Q: What does r²SCAN shifted to the HSE06 gap give for orthorhombic BaCa2WN4 [Pmn21]?
A: The RI (long-wavelength limit) is 2.25, the electronic contribution to the dielectric constant is 5.04, the real part of the complex refractive index at 589 nm is 2.35, the optical anisotropy Δn in the long-wavelength limit is 0.017, the birefringence Δn at 589 nm is 0.023 and the Abbe's number is 17.